DFT results

Formula  Space group  Method  Computed E_gap [eV]
Br5CdCs2Cu  No. 36  r²SCAN+rVV10  1.54